When the Sc2AlN3 (001) surface in I4/mmm (13.1 Å thick film) is calculated with GGA-PBE, the E_vac − E_CBM is 2.92 eV.
We ran GGA-PBE on the (11-20) surface of InGaSe3 in R3c (13.6 Å film) and found that its E_vac − E_CBM is 5.25 eV.
When the InGaS3 (001) surface in C2/m (7.0 Å thick film) is calculated with HSE06@PBE (remark: doubtful: a label or description may not fit the structure that was computed), the E_vac − E_CBM is 3.87 eV.
When the (110) surface of BN in F-43m (5.1 Å film) is calculated with GGA-PBE, the E_vac − E_CBM is 3.93 eV. Experimentally, BN (cubic, F-43m) has an electron affinity of -0.3 eV.
We ran HSE06@PBE on the Al3As2Sb (100) surface in Imm2 (8.3 Å thick film) and found that its E_vac − E_CBM is 3.89 eV.
When the (11-20) surface of Al2PAs in R3m (3.9 Å film) is calculated with r2SCAN meta-GGA, the E_vac − E_CBM is 3.68 eV.
When the MgBe3O4 (010) surface in Cm (7.1 Å thick film) is calculated with HSE06@PBE, the E_vac − E_CBM is 1.64 eV.
We ran r2SCAN+rVV10 on a two-dimensional (2D) nanosheet of silicon carbide in P-6m2 (1 ML) and found that its E_vac − E_CBM is 2.34 eV. When SiC (4H, P63mc) is measured, the electron affinity is 3.6 eV.
When a two-dimensional (2D) nanosheet of boron arsenide in P63/mmc (2-layer) is calculated with optB88-vdW, the E_vac − E_CBM is 4.70 eV.
When the InGaAlAs3 (010) surface in Imm2 (6.2 Å thick film) is calculated with HSE06@PBE, the E_vac − E_CBM is 4.49 eV.
We ran GGA-PBE on the Pb4SnSe5 (010) surface in R-3m (8.6 Å thick film) and found that its E_vac − E_CBM is 3.66 eV.
When a (100) film of ScIn3Te4 (about 8 Å thick) is calculated with rSCAN, the E_vac − E_CBM is 4.47 eV.
When the scandium tantalate (110) surface in I41md (4.8 Å thick film) is calculated with GGA-PBE, the E_vac − E_CBM is 3.62 eV.
When the (11-20) surface of Cd2MgSeTe2 in P3m1 (9.1 Å film) is calculated with GGA-PBEsol, the E_vac − E_CBM is 4.13 eV.
We ran GGA-PBEsol on the ZrTiN2O (010) surface in Cc (5.4 Å thick film) and found that its E_vac − E_CBM is 4.08 eV.
When a (0001)-oriented slab of silicon dioxide (≈7 Å thick, O → S substitution at the outermost O sites) is calculated with LAK, the E_vac − E_CBM is 4.08 eV.